First-principles data

MGGAC gives ScYSe3 in P21/m a theoretical energy gap of 1.51 eV.

OFR2 gives tetragonal CoV4Ta5 in P4/mmm, #123 (lattice parameters set to Ta5Mn4Co values) a theoretical energy gap of 0.00 eV.

GW (G₀W₀@HSE06) gives cubic ordered Ge0.5Si0.5O2 in F-43m, #216 a theoretical energy gap of 8.54 eV.

HSE gives trigonal ordered Ba0.5Ca0.5HgAs in P-3m1, #164 a theoretical energy gap of 0.00 eV.

HSE06+D3(BJ) predicts that triclinic C12H14N4O6Zn in P-1, #2 has a theoretical energy gap of 4.00 eV.

r²SCAN predicts that triclinic Cd2Cu2Ba2Te5 in P1, #1 has a theoretical energy gap of 1.05 eV.

M08-HX predicts that monoclinic ordered Al0.625Ga0.375P0.75Sb0.25 in Cm, #8 has a theoretical energy gap of 3.21 eV.

r2SCAN+D3(BJ) predicts that tetragonal oxygen (O) in P4_2/mnm, #136 (under 2 GPa pressure) has a theoretical energy gap of 1.35 eV.